Simulation summary

a single Ge adatom on Mo(100)
functional: PBEsol
shortest distance to an Mo atom at the most stable adsorption site: 2.58 Å
elevation above the unadsorbed surface's outermost atom at the energetically lowest site: 1.30 Å
Bader charge q in the most favorable site: -0.54 e
adatom local spin magnetic moment, magnitude, by Hirshfeld analysis at the energetically most favorable site: 0.00 μB